DFT results

- amorphous multicomponent oxide with In, Ga and Zn cations in a mole ratio of 3:1:2, Ga atom (bonded to 5 O at 1.85 to 2.06 Å), defect-free, quenched sample 7: r²SCAN with semicore states (remark: such values missed their lab check; a learned potential made the glass) nuclear quadrupole coupling constant C_Q of ⁷¹Ga -12.0 MHz
- amorphous multicomponent oxide with In, Ga and Zn cations in a mole ratio of 3:2:1, Ga atom (bonded to 4 O; 2.84 Å from the defect) at an O vacancy holding two H (charge 0; as two H on metals; the missing O was bonded to 2 In and 1 Zn; nearest metals In at 2.0 Å, Zn at 2.3 Å, In at 2.4 Å, Ga at 2.8 Å and Ga at 3.4 Å): HSE06 on r²SCAN geometries (remark: such values missed their lab check; a learned potential made the glass) nuclear quadrupole coupling constant C_Q of ⁷¹Ga -18.6 MHz
- a-InGaZnO4 at a low density of 5.53 g/cm³, Ga atom (bonded to 4 O; 3.49 Å from the defect) at an O vacancy holding one H (charge +1; as H on metal; the missing O was bonded to 1 Ga and 2 Zn; nearest metals Zn at 2.1 Å, Ga at 2.2 Å, Zn at 2.5 Å, Zn at 3.3 Å and Ga at 3.8 Å): r2SCAN (remark: such values missed their lab check; a learned potential made the glass; includes a lasting rearrangement of the glass) nuclear quadrupole coupling constant C_Q of ⁷¹Ga 8.5 MHz, electric field gradient asymmetry parameter 0.69
- amorphous multicomponent oxide with In, Ga and Zn cations in a mole ratio of 1:3:6, Ga atom (bonded to 4 O; 2.40 Å from the defect) at interstitial H (charge -1; as H on metal; nearest metals Zn at 1.6 Å, Ga at 2.4 Å, Zn at 2.8 Å, Zn at 2.9 Å and Zn at 3.0 Å): HSE06 on r²SCAN geometries (remark: such values missed their lab check; a learned potential made the glass; usually not the lowest form at this charge; the sign means little, as η is near 1) nuclear quadrupole coupling constant C_Q of ⁷¹Ga -18.7 MHz
- amorphous Ga2O3, Ga atom (bonded to 4 O at 1.83 to 1.87 Å) (the 2nd highest in coupling of 3 such), defect-free, quenched sample 1: r2SCAN (remark: such values missed their lab check; a learned potential made the glass) nuclear quadrupole coupling constant C_Q of ⁷¹Ga -13.7 MHz, electric field gradient asymmetry parameter 0.61
- amorphous oxide of In and Ga in the atomic ratio 1:2, Ga atom (bonded to 5 O at 1.86 to 2.06 Å) (the higher in coupling of 2 such), defect-free, quenched sample 1: LAK on r²SCAN geometries (remark: such values missed their lab check; a learned potential made the glass) nuclear quadrupole coupling constant C_Q of ⁷¹Ga -16.4 MHz
- amorphous In-Ga-Zn oxide (In:Ga:Zn = 4:2:3), Ga atom (bonded to 5 O; to 4 O without the defect; 2.49 Å from the defect) at interstitial H (charge -1; as a hydroxyl; nearest metals Ga at 2.2 Å, Zn at 2.2 Å, Ga at 2.5 Å, Zn at 2.6 Å and In at 3.1 Å): HSE06 on r²SCAN geometries (remark: such values missed their lab check; a learned potential made the glass; metals trap two of the electrons, and in HSE06 such forms are almost never as stable as charge +1; includes a lasting rearrangement of the glass) nuclear quadrupole coupling constant C_Q of ⁷¹Ga -8.0 MHz
- amorphous Ga-Zn oxide (Ga:Zn = 5:1), Ga atom (bonded to 5 O; 2.91 Å from the defect) at interstitial H (charge -1; as H on metal; nearest metals Ga at 1.6 Å, Ga at 2.4 Å, Ga at 2.9 Å, Ga at 3.0 Å and Zn at 3.1 Å): LAK on r²SCAN geometries (remark: such values missed their lab check; a learned potential made the glass; usually not the lowest form at this charge; the sign means little, as η is near 1) nuclear quadrupole coupling constant C_Q of ⁷¹Ga 11.0 MHz
- amorphous multicomponent oxide with In, Ga and Zn cations in a mole ratio of 1:1:4, Ga atom (bonded to 4 O at 1.82 to 1.90 Å), defect-free, quenched sample 1: LAK on r²SCAN geometries (remark: such values missed their lab check; a learned potential made the glass) nuclear quadrupole coupling constant C_Q of ⁷¹Ga 7.4 MHz
- amorphous multicomponent oxide with In, Ga and Zn cations in a mole ratio of 3:1:1, Ga atom (bonded to 4 O at 1.81 to 1.87 Å) (the higher in coupling of 2 such), defect-free, quenched sample 3: LAK on r²SCAN geometries (remark: such values missed their lab check; a learned potential made the glass) nuclear quadrupole coupling constant C_Q of ⁷¹Ga 12.6 MHz
- amorphous multicomponent oxide with In, Ga and Zn cations in a mole ratio of 1:3:2, Ga atom (bonded to 4 O; 2.87 Å from the defect) at interstitial H (charge +1; as a hydroxyl; nearest metals Zn at 2.4 Å, In at 2.5 Å, In at 2.8 Å, Ga at 2.9 Å and Zn at 2.9 Å): HSE06 on r²SCAN geometries (remark: such values missed their lab check; a learned potential made the glass) nuclear quadrupole coupling constant C_Q of ⁷¹Ga 33.8 MHz
- amorphous multicomponent oxide with In, Ga and Zn cations in a mole ratio of 2:1:1, Ga atom (neighbours O at 1.81, 1.82 and 1.91 Å; H at 1.57 Å; nearest metal Ga at 2.85 Å; 1.57 Å from the defect) at an O vacancy holding two H (charge 0; as two H on metals; the missing O was bonded to 1 In, 1 Ga and 2 Zn; nearest metals In at 1.9 Å, Ga at 2.0 Å, Zn at 2.1 Å, Zn at 2.2 Å and Zn at 3.6 Å): r2SCAN (remark: such values missed their lab check; a learned potential made the glass; the sign means little, as η is near 1) nuclear quadrupole coupling constant C_Q of ⁷¹Ga 21.1 MHz, electric field gradient asymmetry parameter 0.92
- amorphous multicomponent oxide with In, Ga and Zn cations in a mole ratio of 1:1:2, Ga atom (neighbours O at 1.80, 1.84 and 1.86 Å; H at 1.60 Å; nearest metal In at 2.83 Å; 1.6 Å from the defect) at an O vacancy holding one H (charge +1; as H on metal; the missing O was bonded to 2 Ga and 1 Zn; nearest metals Ga at 1.7 Å, Ga at 1.9 Å, Zn at 2.0 Å, In at 3.2 Å and Zn at 3.4 Å): r2SCAN (remark: such values missed their lab check; a learned potential made the glass) nuclear quadrupole coupling constant C_Q of ⁷¹Ga 13.9 MHz, electric field gradient asymmetry parameter 0.34
- amorphous oxide of In and Ga in the atomic ratio 1:1, Ga atom (bonded to 5 O; 2.50 Å from the defect) at interstitial H (charge -1; as a hydroxyl; nearest metals Ga at 2.5 Å, Ga at 2.5 Å, Ga at 2.5 Å, In at 2.5 Å and Ga at 3.1 Å): LAK on r²SCAN geometries (remark: such values missed their lab check; a learned potential made the glass; metals trap two of the electrons, and in HSE06 such forms are almost never as stable as charge +1; includes a lasting rearrangement of the glass) nuclear quadrupole coupling constant C_Q of ⁷¹Ga 13.6 MHz
- amorphous multicomponent oxide with In, Ga and Zn cations in a mole ratio of 1:2:1, Ga atom (bonded to 5 O; 3.17 Å from the defect) at interstitial H (charge +1; as a hydroxyl; nearest metals Ga at 2.4 Å, Ga at 2.4 Å, Ga at 2.7 Å, Ga at 2.8 Å and Ga at 3.2 Å): HSE06 on r²SCAN geometries (remark: such values missed their lab check; a learned potential made the glass; includes a lasting rearrangement of the glass) nuclear quadrupole coupling constant C_Q of ⁷¹Ga -15.2 MHz
- amorphous multicomponent oxide with In, Ga and Zn cations in a mole ratio of 5:1:3, Ga atom (neighbours O at 1.80, 1.81, 1.82 and 1.96 Å; nearest metal Ga at 3.02 Å; 2.63 Å from the defect) at interstitial H (charge +1; as a hydroxyl; nearest metals Zn at 2.4 Å, In at 2.6 Å, Ga at 2.6 Å, In at 2.8 Å and In at 3.1 Å): LAK on r²SCAN geometries (remark: such values missed their lab check; a learned potential made the glass) nuclear quadrupole coupling constant C_Q of ⁷¹Ga 26.4 MHz, electric field gradient asymmetry parameter 0.24